{"compound": "AgCr3S8", "space_group": "#12", "method": "PBEsol", "mean distance from the S site to its first shell of neighbours [Å]": 2.082}
{"compound": "HgNaS", "space_group": "#12", "method": "PBEsol", "mean distance from the S site to its first shell of neighbours [Å]": 2.383}
{"compound": "SnBi4S4", "space_group": "#12", "method": "r2SCAN", "mean distance from the S site to its first shell of neighbours [Å]": 2.923}
{"compound": "C4H8N12S6", "space_group": "P21/c", "method": "rVV10", "mean distance from the S site to its first shell of neighbours [Å]": 1.711}
{"compound": "Bi2Ge2S7", "space_group": "C2/m", "method": "r2SCAN", "mean distance from the S site to its first shell of neighbours [Å]": 2.219}
{"compound": "Tl4CdHgS4", "space_group": "P2/m", "method": "PBEsol", "mean distance from the S site to its first shell of neighbours [Å]": 2.353}
{"compound": "V2S5", "space_group": "#11", "method": "r²SCAN+D3(BJ)", "mean distance from the S site to its first shell of neighbours [Å]": 2.239}
{"compound": "Zr2Y2S7", "space_group": "#12", "method": "HSE06", "mean distance from the S site to its first shell of neighbours [Å]": 2.629}
{"compound": "Ag2La2CaSrS6", "space_group": "#6", "method": "HSE06", "mean distance from the S site to its first shell of neighbours [Å]": 2.804}
{"compound": "Ge2BiSbS6", "space_group": "#8", "method": "PBEsol", "mean distance from the S site to its first shell of neighbours [Å]": 2.772}
{"compound": "Tl2S5", "space_group": "#12", "method": "r2SCAN", "mean distance from the S site to its first shell of neighbours [Å]": 2.315}
{"compound": "TeS3O8", "space_group": "C2", "method": "PBEsol", "mean distance from the S site to its first shell of neighbours [Å]": 1.533}